Calculated properties

compound & symmetry & case & method & remark & result \\
\hline
clean monoclinic HfO2(001) surface & - & N atom (in C4H13N2Si; bonded to 2 C and Si, and to Hf of the surface) of reacted SiH(NMe2)3 (split into C4H13N2Si (on Hf and O) and C2H6N (on Hf)), areal coverage of 0.95 per square nanometer & r2SCAN+rVV10 & the surface is metastable, as it has a lower form; other products may be lower & bond length N-C 1.49 Å; bond length N-Si 1.82 Å; bond length N-Hf (to the surface) 2.39 Å; height above the adsorbate-free surface's top heavy atom 1.5 Å \\
4H-SiC & P63mc & P on Si's site next to interstitial N, 4H polytype, charge +1, C1 symmetry & r2SCAN meta-GGA & - & bond length N-C (at the defect) 1.364 Å; mean distance from P to 3 C neighbours (for the defect's P) 1.773 Å; net spin moment 1 μB \\